Simulation summary

Compound & Symmetry & Case & Functional & Remark & Result & measured \\
\hline
LuCo3B2 & P6/mmm & - & DFT-PBE & - & E$_{f}$ -0.54 eV atom⁻¹ & - \\
WTi$_{3}$Si$_{4}$ & Pmm2 & -0.5% uniaxial deformation along [001] & DFT-PBEsol & - & total energy per atom referenced to zero strain 0.031 meV/atom; σ$_{uniaxial}$ (tensile > 0) -0.368 GPa & - \\
HfZrGe2O8 & I-4 & +1% biaxial strain in the (100) plane & HSE06@PBE & - & calculated min. direct gap 5.918 eV & - \\
Cs$_{3}$KAg$_{2}$Sb$_{2}$ & Pm & -3% (001) biaxial strain & DFT-PBE & - & cell length a 6.723 Å; b-axis length 6.594 Å; length of lattice vector c 7.721 Å; ρ$_{calc}$ 4.528 g/cm³; mean NN distance 3.279 Å; distance from cesium to the closest atom in its first coordination shell 3.785 Å & - \\
IrSbTe & Pca2$_{1}$ & - & PET-OMat-S+D3(BJ) (machine-learned potential) & - & E$_{f}$ -0.45 eV atom⁻¹ & - \\
MgPbS$_{2}$ & R3m & - & PET-MAD-S 1.6 (machine-learned potential) & doubtful: the cell is unstable against strain in DFT & C11 57.12 GPa; C12 35.44 GPa; C13 28.25 GPa; C33 66.52 GPa; C44 -27.20 GPa & - \\
Cu$_{2}$BrI & R3m & - & GFN1-xTB (tight binding) & - & electron effective mass 0.24 m0 & - \\
Fe$_{2}$PBi & P$\bar{6}$m2 & pressurized to 7.5 GPa & LAK & - & net magnetic moment μ 1.04 μB per atom & - \\
MoReS2Se2 & P-6m2 & +1.5% biaxial strain in the (0001) plane & r2SCAN+D3(BJ) & - & relative change in the (0001) interplanar spacing -1.305 % & - \\
CdMgSSe & P3m1 & - & vdW-DF-cx & - & atomic volume 25.8 Å^3/atom & - \\
Bi$_{3}$SbS$_{6}$ & R3m & - & DFT (LDA) & - & atomic volume 24.0 Å^3/atom & - \\
zinc silicon nitride & R$\bar{3}$m & -3% biaxial strain in (0001), no Poisson relaxation & DFT-PBE & - & mean NN distance 1.963 Å; distance from silicon to the closest atom in its first coordination shell 1.888 Å; longest Si–X distance (X = first-shell neighbor) 1.888 Å & - \\
GaAlBN$_{3}$ & P3m1 & - & mBJ & doubtful & harmonic mean of the directional hole effective masses 0.729 m0 & - \\
B4SbAs3 & P-43m & - & GFN1-xTB (tight binding) & - & atomic volume 13.8 Å^3/atom & - \\
c-boron arsenide & - & - & DFT (LDA) & - & G$_{H}$ 135.4 GPa; E$_{VRH}$ 309.0 GPa & shear modulus 128 GPa (zincblende, single crystal, averaged), Young's modulus 388 GPa (cubic, single crystal) \\
La3TiAl2O9 & P4/mmm & - & DFT-PBE & - & density of electronic states g(E) within roughly 0.4 eV on either side of the Fermi level 0.185 states/eV per atom; spin polarisation in the vicinity of the Fermi level 29.96 %; largest atomic spin magnetic moment 0.357 μB & - \\
rock-salt niobium monocarbide & Fm$\bar{3}$m & - & SCAN & - & density of electronic states g(E) within roughly 0.2 eV on either side of the Fermi level 0.349 states/eV per atom; ⟨v$_{F}$⟩ 8.497 10⁵ m/s & - \\
WMoS$_{4}$ & R3m & - & PBE+D3(BJ) & - & harmonic mean of the directional hole effective masses 0.658 m0 & - \\
Pt5S7Se3 & P3m1 & P3m1 order with 30% unlike pairs & DFT (LDA) & doubtful: it includes the strain energy of another functional's geometry & E$_{f}$ -0.48 eV atom⁻¹ & - \\
Ti4SiN3 & P63/mmc & - & DFT-PBEsol & - & density of electronic states g(E) within roughly 0.4 eV on either side of the Fermi level 0.434 states/eV per atom & - \\
L12 Ni$_{3}$Ge & Pm$\bar{3}$m & - & DFT-PBE & - & ⟨v$_{F}$⟩ 1.579 10⁵ m/s; intraband plasma frequency ω$_{p}$ (isotropic average) 1.698 eV; product of resistivity and electron mean free path, averaged over directions 26.69 10⁻¹⁶ Ω m² & - \\
indium monosulfide & - & 2D form & DFT-PBEsol & - & conduction band minimum below the vacuum level 4.49 eV & - \\
Ta$_{3}$MoS$_{7}$Se & P3m1 & - & SCAN & doubtful & density of electronic states g(E) within roughly 0.4 eV on either side of the Fermi level 0.464 states/eV per atom & - \\
Cu2CdSnTe2S2 & Fmm2 & +1% biaxial strain in the (001) plane & DFT-PBEsol & - & cell length a 8.352 Å; b-axis length 8.361 Å; length of lattice vector c 11.44 Å; ρ$_{calc}$ 5.634 g/cm³; mean NN distance 2.431 Å; distance from tin to the closest atom in its first coordination shell 2.506 Å & - \\